{"formula": "3C-SiC", "case": "Pt interstitial defect", "xc": "r2SCAN", "remark": "the spin is unsure; a lower state may be missing", "unpaired electrons (charge +2)": 0.0, "unpaired electrons (charge +1)": 1, "unpaired electrons (charge 0)": 0.0, "local moment on the Pt atom (charge +1, in its PAW sphere) [μB]": 0.14}
{"formula": "cubic BAs", "sg": "F-43m", "case": "Zr on B's site", "xc": "r2SCAN", "unpaired electrons (charge +1)": 0.0, "unpaired electrons (charge 0)": 1}
{"formula": "GeSi3", "sg": "P-4m2", "case": "Mg on Ge's site, an ordered alloy", "xc": "r2SCAN", "remark": "the spin is unsure", "unpaired electrons (charge -1)": 1, "unpaired electrons (charge -2)": 0.0, "local moment on the Mg atom (charge -1, in its PAW sphere) [μB]": 0.02}
{"formula": "alpha-Si3N4", "sg": "P31c, No. 159", "case": "Si-site B, Wyckoff position 6c, coordinated by 4 N at an average distance of 1.73 Å", "xc": "r2SCAN", "remark": "the spin is unsure", "unpaired electrons (charge +1)": 2, "unpaired electrons (charge 0)": 1, "unpaired electrons (charge -1)": 0.0}
{"formula": "CuAu-ordered Ga0.5Al0.5As", "sg": "P-4m2, No. 115", "case": "As-site Si, alloy with ordered site occupancies", "xc": "r2SCAN", "unpaired electrons (charge 0)": 1, "unpaired electrons (charge -1)": 0.0, "local moment on the Si atom (charge 0, in its PAW sphere) [μB]": 0.05}
{"formula": "zinc-blende Ge0.5Si0.5", "sg": "F-43m, No. 216", "case": "Ge-site Co", "xc": "r2SCAN", "unpaired electrons (charge +1)": 0.0, "unpaired electrons (charge 0)": 1, "unpaired electrons (charge -2)": 1, "local moment on the Co atom (charge 0, in its PAW sphere) [μB]": 0.74, "local moment on the Co atom (charge -2, in its PAW sphere) [μB]": 0.68}
{"formula": "GaAl7N8", "sg": "Cm", "case": "O on N's site, an ordered alloy, on the 4b site with 3 Al + 1 Ga neighbours at a mean 1.90 Å", "xc": "r2SCAN", "remark": "a lower state may be missing", "unpaired electrons (charge +1)": 0.0, "unpaired electrons (charge -1)": 0.0}
{"formula": "HfSiO4", "sg": "I4_1/amd, No. 141", "case": "O-site C", "xc": "r2SCAN", "remark": "the spin is unsure", "unpaired electrons (charge +6)": 0.0, "unpaired electrons (charge +4)": 0.0, "unpaired electrons (charge 0)": 2, "unpaired electrons (charge -1)": 1, "unpaired electrons (charge -2)": 0.0, "local moment on the C atom (charge 0, in its PAW sphere) [μB]": 0.78}